Computed values

Mg1 O2 Zn1 [P4/mmm], +1.2% biaxial strain parallel to (001) / PW91 / volume 10.0 Å³ per atom